First-principles data

HSE06 hybrid DFT predicts that Ba4CuZn (P4/mmm, no. 123) has a formation enthalpy of -0.05 eV per atom.
MACE-MPA-0 (machine-learned potential) predicts that Zn4SnSe5 (I4/mmm, no. 139) has an atomic volume of 21.0 A^3/atom.
GGA-PBEsol predicts that FeCoNi2 (P4/mmm) (-2% biaxial strain in the (001) plane) has an atomic volume of 10.4 A^3/atom.
TPSS predicts that AlB3As4 (R3m, no. 160) (at p = 16 GPa) has a density of states within about 0.2 eV of the Fermi energy of 0.106 states/eV per atom.
r2SCANh predicts that YPdAs (F-43m) has an atomic volume of 21.2 A^3/atom.
PET-OMAD-S (machine-learned potential) gives AlB2-type NbB2 (P6/mmm, no. 191) ((10-10) biaxial strain, ε = +1.6%) a minimum optical phonon frequency ω_min at the Γ point (imaginary modes negative) of 375.7 cm^-1.
GGA-PBEsol predicts that RuFeO3 (Amm2, no. 38) (remark: not the ground state) has an atomic volume of 11.5 A^3/atom.
GGA-PBEsol gives Na2Hf2O5 (C2/m) a Voigt–Reuss–Hill shear modulus of 21.77 GPa, a modulus of elasticity (Hill average) of 56.49 GPa, a ν_VRH of 0.297, a polycrystalline longitudinal sound velocity of 3.735 km s⁻¹ and a polycrystalline transverse sound velocity of 2.006 km s⁻¹.
vdW-DF2 predicts that Na2ThBr3Cl3 (P31m) has a Voigt–Reuss–Hill shear modulus of 6.28 GPa, a modulus of elasticity (Hill average) of 16.25 GPa, a maximum zone-centre phonon frequency ω_max of the modelled cell of 247.9 cm^-1, a mixing enthalpy with respect to P-31m Na2ThBr6 and P-31m Na2ThCl6 of 1.315 meV atom⁻¹ and a ν_VRH of 0.293.
r2SCAN meta-GGA predicts that Ba2HfPdO6 (Fm-3m) has a density of 8.020 g/cm3, an average nearest-neighbor distance of 2.196 Å, a cell length a of 8.158 Å and a ⟨d⟩ from the Hf site to its 6 NNs of 2.060 Å.
SevenNet-l3i5 (machine-learned potential) predicts that YAg4Ga (F-43m, no. 216) has a K_0 of 80 GPa.
optPBE-vdW gives BeGeN2 (I-42d, no. 122) a formation enthalpy of -0.74 eV per atom.
r2SCAN+rVV10 predicts that CdNiSnSe4 (I-4, no. 82) (remark: not the ground state) has a net spin moment of 0.29 Bohr magnetons per atom.
r2SCAN meta-GGA predicts that Zn4Se3Te (I-42m, no. 121) has a hole effective mass (harmonic mean over directions) of 0.265 mₑ.
HSE06 hybrid DFT predicts that Ti3Cu (Fm-3m, no. 225) has a calculated band gap E_g of 0.00 eV.
HSE06 hybrid DFT gives TiRu3 (Pm-3m, no. 221) an atomic volume of 13.8 A^3/atom.